Calculated properties

S2 W1, two-dimensional structure, two layers, turned 180°, S over a hollow
functional: PET-OMat-S+D3(BJ) (machine-learned potential)
interlayer binding energy of the bilayer: 0.494 J m-2